the gas-phase ligand-exchange reaction HfI₄ + SiH(CH₃)₃ → HfHI₃ + SiI(CH₃)₃ was studied in ωB97X-D3(BJ), where its length of the newly formed Hf–H bond in the first product equals 1.82 Å, its Hf–H Mayer bond order in the first product (new bond) equals 0.99, its Hirshfeld charge q(Hf) in the first product equals 0.46 e, its r(Si–I) for the bond formed in the second product equals 2.45 Å, its Mayer bond order of the second product's new silicon–iodine bond equals 1.06 and its Si Hirshfeld charge (product 2) equals 0.35 e.